Simulation summary

compound, case, method, average electron effective mass [mₑ]
hexagonal GeO2, under uniaxial strain of -0.75% in the [1-100] direction, DFT-PBEsol, 0.40